MACE-MPA-0 (machine-learned potential) gives CuRuTi2 (P4/mmm) a compression modulus of 144 GPa. DFT (PBEsol) predicts that Mg2N2Sr (P-3m1) (-0.8% (0001) biaxial strain) has a compression modulus of 104 GPa. PET-OMAD-S (machine-learned potential) predicts that AsB4N3 (P-43m) has a compression modulus of 264 GPa. DFT (PBE) gives rock-salt potassium bromide a compression modulus of 14 GPa. When KBr (Fm-3m) is measured, the bulk modulus is 14.9 GPa (298 K, adiabatic, from single-crystal elastic constants, ultrasonic). PET-MAD-S 1.6 (machine-learned potential) predicts that Hf2VN3 (P-3m1) has a compression modulus of 247 GPa. DFT (PBEsol) predicts that RhAl (R-3m) has a compression modulus of 213 GPa. DFT (PBEsol) predicts that Zn2STe (P-4m2) (+3.6% biaxial strain in the (001) plane) has a compression modulus of 54 GPa. DFT (PBEsol) predicts that β-BaP2Zn2 has a compression modulus of 62 GPa.